Simulation summary

Ag3AlGa2O6 (C2/m), +2% uniaxial strain along [001]
functional: PBEsol
remark: doubtful
static εr: 11.4